Calculated properties

EAM (force field) gives tetragonal Fe₇Pb in I4/mmm a bulk modulus B of 141 GPa.